| compound | symmetry | case | method | remark | result |
|---|---|---|---|---|---|
| indium gallium zinc oxide (ZnInGaO$_{4}$) | R3m | O-site As, ordered model, (1 Ga + 3 Zn)-coordinated O site, charge -1 | HSE | its small supercell probably lowers the symmetry | As self-force constant along the softest principal axis 16.1 eV/Å²; on-site force constant of As along the intermediate principal axis 17.4 eV/Å²; largest eigenvalue of the on-site force-constant matrix of As 17.5 eV/Å² |
| an O vacancy near the interface of Hf0.5Zr0.5O2/SiO2 on Si(001) | - | 1.7 Å into the amorphous Hf0.5Zr0.5O2 from interface 2, the first interface of SiO2 with Hf0.5Zr0.5O2, at a site bonded to 3 Hf, Fermi level at the VBM of Si, against O2 molecules | r²SCAN | one site in one model; not checked against measurements | defect formation energy in charge state +1 5.65 eV; defect formation energy in charge state 0 6.03 eV |
| interstitial H near the interface of amorphous HfO2 on amorphous SiO2 | - | 0.1 Å into the amorphous HfO2 from interface 1, bonded to 1 O at charge +1, bonded to 1 Si at charge -1, Fermi level at the VBM of amorphous HfO2, against H2 molecules | HSE | one site in one model; not checked against measurements | defect formation energy in charge state +1 -2.78 eV |
| cubic boron arsenide | - | B-site Sc, net spin 1 μB at charge +1 and 0 μB at charge 0 | HISS + one-dimensional multiphonon theory with HSE06 coupling | it has rearranged away from the named sites; one vibration describes it poorly; from an extrapolated curve; such values missed their lab check badly, and real capture can be far faster | direct non-radiative multiphonon capture cross-section for holes at room temperature, defect initially in charge state 0 5.8e-15 cm² |